DFT results

According to HISS, the (100) tetragonal Hg2CdTe3 surface (I-4m2) (4.6 Å slab) has a calculated smallest direct gap of 2.315 eV.
According to HSE06, the (10-10) trigonal CdCaCs2I6 surface (P-3m1) (7.1 Å slab) has a calculated smallest direct gap of 3.711 eV.
At the r2SCAN level, the (11-20) trigonal Ce2N2Se surface (P-3m1) (5.8 Å slab) shows a calculated smallest direct gap of 1.237 eV.
At the r2SCAN level, orthorhombic AgCs3F4 (Immm) shows a calculated smallest direct gap of 2.736 eV.